[r2SCAN+rVV10] strontianite (strontium carbonate) (Pnma, orthorhombic), (101) surface plane: ionization potential (IP) = 5.55 eV
[r²SCAN] LiScSi2O6 (C2/c), (110) surface: ionization potential (IP) = 7.23 eV
[r2SCAN+rVV10] CaMg5Bi4 (P-3m1), (0001) surface: ionization potential (IP) = 4.04 eV
[r²SCAN] PbCaTe2(10-14) surface (R-3m, rhombohedral): ionization potential (IP) = 4.66 eV
[r2SCAN+rVV10] Bi3YS6(11-20) surface (R-3, rhombohedral): ionization potential (IP) = 5.57 eV
[r²SCAN] GaInZn2O5(10-10) surface (P6_3/mmc, hexagonal): ionization potential (IP) = 6.32 eV
[r2SCAN+rVV10] Ba4N2Cl5 (Immm), (011) surface: ionization potential (IP) = 4.34 eV
[r²SCAN] Na2Sb4O11(01-12) surface (R-3c, rhombohedral): ionization potential (IP) = 6.46 eV
[r²SCAN] barium tetratitanate(001) surface (Pmmn, orthorhombic): ionization potential (IP) = 7.40 eV
[r²SCAN] hafnia(111) surface (Pbcn, orthorhombic): ionization potential (IP) = 7.00 eV
[r2SCAN+rVV10] AlSiTe3 (P-31m), (0001) surface: ionization potential (IP) = 5.60 eV
[r2SCAN+rVV10] MgLi2F4(010) surface (Pbam, orthorhombic): ionization potential (IP) = 8.60 eV
[r²SCAN] HfTeO5(11-2) surface (C2/c, monoclinic): ionization potential (IP) = 7.23 eV
[r2SCAN+rVV10] AlGeTe3 (P-31m), (0001) surface: ionization potential (IP) = 5.56 eV
[r2SCAN+rVV10] InLuO3(11-20) surface (P6_3cm, hexagonal): ionization potential (IP) = 5.98 eV
[r2SCAN+rVV10] LaI2Br(010) surface (Cmc2_1, orthorhombic): ionization potential (IP) = 6.51 eV
[r²SCAN] MoTbO4F(10-2) surface (P2_1/c, monoclinic) (remark: 4f levels left out): ionization potential (IP) = 7.90 eV
[r2SCAN+rVV10] Ga5As3Te3(010) surface (Pc, monoclinic): ionization potential (IP) = 4.83 eV
[r2SCAN+rVV10] Cd4MgS5(210) surface (I-4, tetragonal): ionization potential (IP) = 6.34 eV
[r²SCAN] ZnMg5N4(021) surface (Pmmn, orthorhombic): ionization potential (IP) = 2.56 eV
[r²SCAN] cubic germanium monotelluride(100) surface (Fm-3m, cubic): ionization potential (IP) = 4.41 eV
[r2SCAN+rVV10] Sn2TiO4(110) surface (P4_2/mbc, tetragonal): ionization potential (IP) = 4.92 eV
[r2SCAN+rVV10] BiLa3S6(0001) surface (R-3, rhombohedral): ionization potential (IP) = 5.23 eV
[r²SCAN] FeCa2SbO6(101) surface (P2_1/m, monoclinic): ionization potential (IP) = 4.73 eV